Computed values

crystal, space group, theory, remark, result
IrRu5, Cmmm, SevenNet-0 (machine-learned potential), without LO-TO splitting, top zone-centre optical mode 169 cm^-1
GaAlCu3NiHf2, P3m1, LDA, -, electronic density of states near the Fermi level (within about 0.4 eV) 0.433 states/eV per atom
CaYLi2Ga2, P-3m1, HSE06, -, electronic density of states near the Fermi level (within about 0.2 eV) 0.493 states/eV per atom
CaSr3O12, C2, r²SCAN, -, V/N 13.8 Å^3/atom